Crystal; Symmetry; Case; Theory; Remark; Result
Zn2GaPN4; I-4; Ga vacancy; r²SCAN with HSE06 band edges; -; emission FWHM at 300 K for electron capture in charge state -2 0.58 eV
alpha-BaHfP2O8; -; barium monovacancy (V_Ba); r²SCAN with HSE06 band edges; -; "number of singly occupied orbitals in the -1 charge state 1; number of singly occupied orbitals in the -2 charge state 0.00"
scheelite-type lithium scandium tetrafluoride; -; (101)-oriented surface, F-terminated, with F, Li and F beneath; r2SCAN; -; "height of occupied surface states above the valence-band maximum (VBM) 0.53 eV; tensile surface stress τ averaged over in-plane directions 0.5 N/m"
wolframite-type magnesium molybdate; -; oxygen monovacancy (V_O), 4g (0.28, 0.39, 0.06), in the defect's most favourable growth limit; r²SCAN with HSE06 band edges; further charges may be stable; defect formation energy E^f for a mid-gap Fermi level -0.09 eV